We ran DFT-HSE06 on a random alloy of Ca0.375Sr0.625SiO3 [P-1] and found that its theoretical band gap with spin-orbit coupling is 6.29 eV and its theoretical gap bowing is 0.22 eV.

We ran r2SCAN with HSE06 band edges on S vacancy in Bi2O2S [Pnnm] (remark: further charges may be stable) and found that its transition level above valence band (+2/+1) is 1.57 eV, its transition level below conduction band (+2/+1) is 0.00 eV, its transition level above valence band (+1/0) is 1.58 eV and its transition level below conduction band (+1/0) is 0.00 eV.

When the (010) surface of marcasite-type RuSb2 [Pnnm] (ending in Sb over Ru) is calculated with DFT-r2SCAN, the tensile surface stress averaged over directions is 0.4 N/m.

When migration of the N_O–V_O pair in zircon-type ZrSiO4 (1+ charge state) is calculated with DFT-r2SCAN (remark: In r2SCAN a form with the empty site further from the guest, or the host further rearranged, lies up to 0.5 eV below the lowest compact form; The r2SCAN search in 96 sites also met a path whose top is at only about 1.8 eV), the migration barrier (along [1 0 0]) is 2.08 eV, the top of the highest hop in which the guest moves is 2.04 eV and the upper bound on the migration barrier (in all three dimensions) is 2.53 eV.

We ran DFT-r2SCAN on the (001) tetragonal Ag3 Ca1 La2 surface [P4/mmm] (top layer half a layer of Ca, then Ag) and found that its surface energy is 0.9 J/m2.

We ran r2SCAN with HSE06 band edges on a N_O center in triclinic N2 O1 Zr2 [P1] (Wyckoff site 1a, (x, y, z) = (0.29, 0.3, 0.82), atomic chemical potentials minimizing the defect formation energy) (remark: further charges may be stable) and found that its formation energy with Fermi level at valence band top (charge 0) is 2.18 eV and its formation energy with Fermi level at valence band top (charge -1) is 2.22 eV.

When the (0001) hexagonal As1 Mn1 Ni1 surface [P-62m] (top layer Mn3As, then Ni3As2) is calculated with DFT-r2SCAN, the work function is 4.2 eV.

We ran DFT-r2SCAN on a nearest-neighbor N_O–Ge_Zr pair in monoclinic ZrO2 [P2_1/c] and found that its metastable transition level above valence band (+3/+2) is 1.49 eV, its metastable transition level above valence band (+2/+1) is 1.06 eV, its metastable transition level above valence band (+1/0) is 1.62 eV, its metastable transition level above valence band (0/-1) is 1.23 eV, its metastable transition level above valence band (-1/-2) is 3.66 eV and its metastable transition level above valence band (-2/-3) is 3.36 eV.

We ran r2SCAN+rVV10 on the (0001) 2H-TaSe2 surface [P6_3/mmc] (top layer Se, then Ta) and found that its surface energy is 0.2 J/m2.

When a nearest-neighbor F_i–F_i pair in bixbyite In2O3 [Ia-3] is calculated with DFT-HSE06 (remark: F_i–F_i can rearrange into a lower defect; F_i can rearrange into a lower defect), the binding energy (positive if they attract) (F_i(-1) + F_i(0) → F_i–F_i(-1)) is 0.20 eV and the binding energy (positive if they attract) (F_i(-1) + F_i(-1) → F_i–F_i(-2)) is -0.21 eV.

When a Li_Sr center in monoclinic Bi2 O5 Sr2 [P2_1/m] (2e site (0.11, 0.25, 0.15)) is calculated with r2SCAN with HSE06 band edges (remark: further charges may be stable), the transition level above valence band (0/-1) is 1.30 eV and the transition level below conduction band (0/-1) is 1.92 eV.

We ran DFT-HSE06 on a random solid solution of Cd0.125Ge0.875Se [Pnma] (remark: The cell didn't keep the structure that is given, since its atoms moved up to 1.0 Å from their sites, the atoms of one kind of site moved 0.71 Å together and it was strained by 10%, so its values are those of a distorted form) and found that its theoretical band gap is 1.2 eV.